DFT results

PtNi3Al4 (space group R3); PBEsol (remark: doubtful); D(E) averaged from about 0.4 eV below to about 0.4 eV above EF: 0.263 states/eV per atom